Calculated properties

According to r²SCAN, rhombohedral Hg4Zn3Se2Te5 (R3m, no. 160) has a lowest q = 0 optical phonon frequency ν_opt (minus sign if imaginary) of 14.93 1/cm.